Calculated properties

We ran ωB97X-D3(BJ) on the reactant complex of the gas-phase reaction HfCpCl3 + SiH3OH → Hf(OSiH3)Cl3 + CpH (singlet; second reactant: a molecular model of a lone silanol, in its smallest model; surface modeled: silica) and found that its Hf–C separation for the bond that undergoes scission in the reaction is 2.47 Å, its Hf-C Mayer bond order (bond broken by the reaction) is 1.89, its H–O separation for the bond that undergoes scission in the reaction is 0.97 Å, its H-O Mayer bond order (bond broken by the reaction) is 0.89, its Hf-O internuclear distance for the bond formed in going from reactants to products is 2.30 Å and its Mayer bond order of the Hf–O bond formed in the reaction is 0.36. We ran ωB97X-D3(BJ) on the transition state of the gas-phase reaction Hf(CH3)2Cp2 + Si(OH)(OSiH3)3 → Hf(OSi(OSiH3)3)(CH3)Cp2 + CH4 (singlet path; second reactant: a molecular model of a lone silanol; surface modeled: silica) and found that its d(Hf–C) of the breaking bond is 2.50 Å, its Mayer bond order of the breaking Hf–C bond is 0.74, its d(H–O) of the breaking bond is 1.04 Å, its Mayer bond order of the breaking H–O bond is 0.61, its incipient Hf–O bond distance is 2.32 Å and its Mayer's bond order for the nascent hafnium-oxygen bond is 0.35. When the gas-phase reaction Hf(CH3O)(MeCp)2(CH3) + SiH3OH → Hf(OSiH3)(CH3O)(MeCp)(CH3) + MeCpH (second reactant: a molecular model of a lone silanol, in its smallest model; surface modeled: silica; MeCpH: 1-methylcyclopentadiene) is calculated with ωB97X-D3(BJ), the first reactant's reacting Hf–C bond length is 2.50 Å, the Hf-C Mayer BO (reacting bond, reactant 1) is 1.63, the Hirshfeld atomic charge on hafnium in reactant 1 is 0.56 e, the length of the reacting H–O bond in the second reactant is 0.96 Å and the MBO of the reacting H–O bond in reactant 2 is 0.94. When the reactant complex of the gas-phase reaction Hf(CH3O)(MeCp)2(CH3) + HOSiH2OSiH2OH → Hf(OSiH2OSiH2OH)(CH3O)(MeCp)2 + CH4 (singlet; second reactant: a molecular model of a pair of neighbouring silanols; surface modeled: silica) is calculated with ωB97X-D3(BJ), the Hf–C separation for the bond that undergoes scission in the reaction is 2.25 Å, the Hf-C Mayer bond order (bond broken by the reaction) is 1.14, the H–O separation for the bond that undergoes scission in the reaction is 0.97 Å, the H-O Mayer bond order (bond broken by the reaction) is 0.85, the Hf-O internuclear distance for the bond formed in going from reactants to products is 3.93 Å and the Mayer bond order of the Hf–O bond formed in the reaction is 0.04.